a mean-field microkinetic model on RPBE//rev-vdW-DF2 (worse than guessing on published processes) predicts that thermal ALD of MoSi2 on Si-terminated hexagonal MoSi2(10-11) from Mo(PF3)6, then SiH4, then H2 (doses: 10 Pa for 2 s then 100 Pa for 10 s then 100 Pa for 10 s, with 5 s purges) (remark: this model missed its lab check; no growth of MoSi2; that may be false, as this functional puts deposition too far uphill) has a net Mo gain per ALD cycle at a substrate temperature of 400 °C of 0.00 atoms/nm² and a net Si gain per ALD cycle at a substrate temperature of 400 °C of 0.00 atoms/nm².